| formula | symmetry | system | functional | remark | formation energy [eV] |
|---|---|---|---|---|---|
| VPt2Se4Te2 | C2/m | neutral Cu interstitial, 27-atom cell, from the pure elements | rVV10 | - | 0.44 |
| In<sub>7</sub>P<sub>2</sub>Sb<sub>5</sub> | Cm | neutral In vacancy defect (Vac<sub>In</sub>) (site 7 of 7), 42-atom simulation cell, with respect to the elemental phases | r2SCAN+rVV10 | doubtful: it includes the strain energy of another functional's geometry | 2.93 |
| ZrSnS<sub>3</sub>Se | Cm | neutral S vacancy defect (Vac<sub>S</sub>) (site 3 of 3), 36-atom simulation cell, with respect to the elemental phases | rVV10 | - | 1.00 |
| LaCrP<sub>2</sub>O<sub>8</sub> | P-3 | neutral O vacancy defect (Vac<sub>O</sub>) (3-fold site), 36-atom simulation cell, with respect to the elemental phases | r²SCAN | - | 4.57 |
| Nb<sub>5</sub>C<sub>2</sub> (niobium carbide) | P-1 | neutral Nb vacancy defect (Vac<sub>Nb</sub>) (site 1 of 3), 28-site supercell, μ_C at the C-rich limit | r²SCAN | - | 3.42 |
| Rb3PtH5 | P4/mbm | neutral Rb vacancy (8-fold site), 36-atom cell, from the pure elements | vdW-DF-cx | doubtful: it includes the strain energy of another functional's geometry | 3.53 |
| Li<sub>2</sub>MnSnSe<sub>4</sub> (lithium manganese tin selenide) | I-4 | neutral Se vacancy defect (Vac<sub>Se</sub>), 32-atom simulation cell, with respect to the elemental phases | GGA-PBEsol | - | 1.79 |
| AuCoF<sub>6</sub> (gold cobalt fluoride) | - | neutral Au vacancy defect (Vac<sub>Au</sub>) in a sheet, 32-atom simulation cell, with respect to the elemental phases | GGA-PBEsol | - | 1.58 |